## gas-phase ion-pair formation e⁻ + NbF4(OiPr) → NbF4⁻ + OiPr⁺ (rearranged) + e⁻
r2SCAN-D4//ωB97X-D3(BJ) results
remark: not checked against measurements
thermodynamic energy threshold E_thr at 0 K: 8.43 eV

## amorphous Ga2O3, Ga atom (bonded to 5 O; 2.85 Å from the defect) at interstitial H (charge -1; as H on metal; nearest metals Ga at 1.6 Å, Ga at 2.8 Å, Ga at 2.9 Å, Ga at 3.0 Å and Ga at 3.2 Å)
r2SCAN results
remark: such values missed their lab check; a learned potential made the glass; usually not the lowest form at this charge
⁷¹Ga quadrupolar coupling constant C_Q: 14.6 MHz
asymmetry ηQ of the quadrupole coupling tensor: 0.48

## SiC [F-43m, No. 216], interstitial F at the Si-core 90° Lomer dislocation, Burgers vector 1/2⟨110⟩, line along ⟨110⟩, glide plane (001), core structure: 5/7 ring, one defect per 12.3 Å of line
dielectric-dependent r2SCAN hybrid on r2SCAN geometries results
remark: the same calculation in r2SCAN missed its lab check in Si; the crystal between the cell's cores is strongly sheared
defect–dislocation binding energy for q = +1, positive for attraction: 5.01 eV

## extra Be atom in fluorosilicate glass (SiOF) with 7% F, +1 charge state, Fermi level at the middle of the gap, averaged over supercells using the most stable site in each
DD-PBE0 on r2SCAN geometries results
remark: not checked against measurements; the glass is a bond-switching model
solution energy relative to a free Be atom: -2.32 eV